Ga2AlAs3 [Imm2, #44], neutral Ga monovacancy, 30-atom cell, from the pure elements by DFT-LDA (remark: doubtful: it includes the strain energy of another functional's geometry) → E_form 3.77 eV
In3AsSb2 [Cm, #8], neutral Sb monovacancy, under +2.25% of biaxial strain in the (001) plane, 30-atom cell, from the pure elements by PET-MAD-S 1.6 (machine-learned potential) → E_form 2.59 eV
PbGe [F-43m], neutral Pb-on-Ge antisite, 32-atom cell, Pb-rich by DFT (PBE) → E_form 0.63 eV
Ni3S4 [Fd-3m], neutral Ni vacancy (6-fold site), 28-atom cell, Ni-rich by r2SCAN meta-GGA → E_form 2.75 eV
Hf2Zr2C3N [R-3m, #166], neutral N interstitial, 32-atom cell, from the pure elements by DFT (PBE) (remark: doubtful: it includes the strain energy of another functional's geometry) → E_form 2.98 eV
Ga4Te3S [P3m1, #156], neutral Te-on-S antisite, under -2% of biaxial strain in the (0001) plane, 32-atom cell, from the pure elements by PBE+D3(BJ) → E_form 0.57 eV
InGaAlSb3 [P3m1], neutral Sb vacancy (next to 3 Al and 1 Ga), 24-atom cell, from the pure elements by PET-OMat-S (machine-learned potential) → E_form 2.97 eV
Na2Li4InSb [R-3m, #166], neutral Sb-on-Li antisite (next to 3 In, 6 Li, 4 Na and 1 Sb), 32-atom cell, from the pure elements by PET-MAD-S 1.6 (machine-learned potential) → E_form -0.55 eV